formula  space group  case  theory  longest distance from W to its first shell of neighbours [Å]  strain normal to the (100) plane [%]
NbWO4  Cmmm  -1.6% biaxial strain in the (100) plane  DFT (LDA)  2.001  0.512